DFT results

According to HSE06 (partly with r2SCAN force constants) + T-matrix and Boltzmann transport, Cu at an interstitial site (Cuᵢ) in 4H-SiC (#186) (polytype 4H, defect charge +1, excl. free-carrier scattering, directional avg.) (remark: the same calculation in r2SCAN missed its lab check on dopants that give free carriers; the defect's scattering is probably a little low; rough, as it's largely extrapolated to long waves; from a small supercell, whose images affect the defect strongly) has a lattice thermal conductivity at 300 K (1e21 defects/cm³) of 72.0 W/(m K).